Calculated properties

## ScHfIrPd intermetallic (space group F-43m, No. 216)
r2SCAN meta-GGA results
absorption of a small sphere in water (400 to 700 nm): 23 μm²/μm³
absorption of a small sphere in water (700 to 1350 nm): 5.7 μm²/μm³

## MoBe22 (space group Fd-3m)
r2SCAN meta-GGA results
absorption of a small sphere in water (400 to 700 nm): 13 μm²/μm³
absorption of a small sphere in water (700 to 1350 nm): 4.3 μm²/μm³

## Y2AuIn8 intermetallic (space group P4/mmm, No. 123)
r2SCAN meta-GGA results
absorption of a small sphere in water (400 to 700 nm): 12 μm²/μm³
absorption of a small sphere in water (700 to 1350 nm): 3.6 μm²/μm³

## Y6GeSi2Se3 (space group C2/m, No. 12)
r2SCAN meta-GGA results
absorption of a small sphere in water (400 to 700 nm): 16 μm²/μm³
absorption of a small sphere in water (700 to 1350 nm): 6.5 μm²/μm³

## Pd6AgGe (space group P4/mmm)
r2SCAN meta-GGA results
absorption of a small sphere in water (400 to 700 nm): 17 μm²/μm³
absorption of a small sphere in water (700 to 1350 nm): 4.7 μm²/μm³

## CuSe2 (copper selenide) (space group P6_3/mmc, No. 194)
r2SCAN meta-GGA results
absorption of a small sphere in water (400 to 700 nm): 28 μm²/μm³
absorption of a small sphere in water (700 to 1350 nm): 11 μm²/μm³

## V3Al intermetallic (space group P4/mmm, No. 123)
r2SCAN meta-GGA results
absorption of a small sphere in water (400 to 700 nm): 11 μm²/μm³
absorption of a small sphere in water (700 to 1350 nm): 3.3 μm²/μm³

## ZrNi4Zn intermetallic (space group F-43m, No. 216)
r2SCAN meta-GGA results
absorption of a small sphere in water (400 to 700 nm): 16 μm²/μm³
absorption of a small sphere in water (700 to 1350 nm): 3.7 μm²/μm³

## Ca3Au3Ga2 (space group Cmcm)
r2SCAN meta-GGA results
absorption of a small sphere in water (400 to 700 nm): 26 μm²/μm³
absorption of a small sphere in water (700 to 1350 nm): 4.9 μm²/μm³

## Cu2ZnGa intermetallic (space group Pmmn, No. 59)
r2SCAN meta-GGA results
absorption of a small sphere in water (400 to 700 nm): 13 μm²/μm³
absorption of a small sphere in water (700 to 1350 nm): 5.0 μm²/μm³

## TaRu3Al2 intermetallic (space group P4/mmm, No. 123)
r2SCAN meta-GGA results
absorption of a small sphere in water (400 to 700 nm): 8.6 μm²/μm³
absorption of a small sphere in water (700 to 1350 nm): 6.9 μm²/μm³

## Ti5Ru4Cu intermetallic (space group P4/mmm, No. 123)
r2SCAN meta-GGA results
absorption of a small sphere in water (400 to 700 nm): 7.5 μm²/μm³
absorption of a small sphere in water (700 to 1350 nm): 3.8 μm²/μm³